Simulation summary

- (010)-oriented lead sesquioxide surface (P21/c, no. 14), thickness t = 8.6 Å: r2SCAN calculated smallest direct gap 1.308 eV
- rock-salt ScN (Fm-3m), (001) surface, 6.8 Å film: HSE06 calculated smallest direct gap 1.171 eV [measured: bulk ScN (rock-salt, Fm-3m): smallest direct gap = 2.1 eV]